First-principles data

At the r2SCAN level, the (021) surface of Nb3Co2NiSi3 [Pnma] shows an electron work function of 3.90 eV.
At the r2SCAN level, the (11-20) surface of Mg2CuZn3 [P63/mmc] shows an electron work function of 4.28 eV.
At the r2SCAN level, the (10-12) surface of Sm2IrB3 [P6/mmm] shows an electron work function of 3.52 eV.
At the r2SCAN level, the (211) surface of HoPd2Pb [Fm-3m] shows an electron work function of 3.72 eV.
According to r2SCAN, the (30-31) face of Co$_3$Ir [P6$_3$/mmc, #194] has an electron work function of 4.84 eV.
According to r2SCAN, the (011) face of FeNiSn [Cmcm, #63] has an electron work function of 4.42 eV.
At the r2SCAN level, the (114) face of TiAl3-type TaPd$_3$ shows an electron work function of 4.55 eV.
According to r2SCAN+rVV10, the (102) face of PdAlTe$_2$ [I-42d, #122] has an electron work function of 5.19 eV.